First-principles data

| crystal | space group | functional | remark | formation energy [eV/atom] |
|---|---|---|---|---|
| Hf1 O4 Zr1 | Pc | r2SCAN+D3(BJ) | doubtful: it includes the strain energy of another functional's geometry | -3.81 |
| Cl1 Cs2 O6 Sc1 | Fm-3m | r2SCAN | - | -0.71 |